Calculated properties

Crystal & Case & Functional & Remark & Result \\
\hline
H-terminated Ge(111) (one H per surface Ge atom) & etch step (*Ge)SiBr3 + HCl(g) → *GeH + SiBr3Cl(g) (HCl breaking the last Si-Ge back bond), computational cell spanning 1.25 nm² in the surface plane & rev-vdW-DF2//r2SCAN+rVV10 & r2SCAN+rVV10 missed its lab check on barriers & activation energy from the adsorbed state 1.88 eV; ΔE‡ measured from the separated reactants 1.68 eV; E$_{a}$,rev (from adsorbed products) 2.10 eV; effective activation energy E$_{a}$,eff (largest rise from any state to any subsequent state, desorption included) 1.88 eV \\
NH$_{2}$-terminated α-cristobalite SiO$_{2}$(101) at 4.9 NH$_{2}$ nm⁻² & etch step (*O)3Si(NH2) + HF(g) + H2O(g) → (*O)2SiF(NH2) + *OH + H2O(g) (HF breaking the Si-O back bond, with H2O as the proton's relay), computational cell spanning 1.63 nm² in the surface plane & r2SCAN+rVV10 & this method missed its lab check on barriers; a lower path may exist; the surface is metastable, as it has a lower form & activation energy from the adsorbed state 1.46 eV; ΔE‡ measured from the separated reactants 0.09 eV; E$_{a}$,rev (from adsorbed products) 0.36 eV \\
β-Si$_{3}$N$_{4}$(10-10) with 4.5 × 10¹⁴ NH$_{2}$/cm² and 4.5 × 10¹⁴ NH/cm² & etch step (*N)3SiF + HF(g) → (*N)2SiF2 + *NH (HF breaking the Si-N back bond), computational cell spanning 1.32 nm² in the surface plane & rev-vdW-DF2//r2SCAN+rVV10 & r2SCAN+rVV10 missed its lab check on barriers; a higher saddle may lie on the way & activation energy from the adsorbed state 1.79 eV; ΔE‡ measured from the separated reactants 0.86 eV; reverse activation barrier 1.23 eV \\
Si(100)-(2×1), with one Br on each dimer atom & etch step (*Si)2(*SiBr)SiBr + F(g) → (*Si)2SiBrF + *SiBr• (F• breaking the Si-Si dimer bond), 1.18 nm² cell & HSE06-D3(BJ)//r2SCAN+rVV10 & this method missed its lab check on barriers; a barrierless path may exist; a lower path may exist; its electronic state is in doubt; other bonds change too; semilocal DFT tends to lower or remove radicals' barriers; the etchant has already bound at the start; the path was followed in a higher electronic state; the saddle may be that of another motion & E$_{TS}$ − E$_{IS}$ 0.81 eV; energy of the TS referenced to the separated reactants -2.15 eV \\
bare a-Al$_{2}$O$_{3}$ slab & ligand transfer O* + COCl2 → O-COCl* + Cl*, which hands Cl to a top Al atom (originally bonded to 3 O), simulation cell with a 1.11 nm² cross-section parallel to the surface & rev-vdW-DF2//r2SCAN+rVV10 & not checked against measurements; a higher saddle may lie on the way; one patch of a glass that a learned potential made; the ligand ends on another atom; the saddle covers only a later part of the step & activation energy from the adsorbed state 0.52 eV; energy of the TS referenced to the separated reactants -0.78 eV \\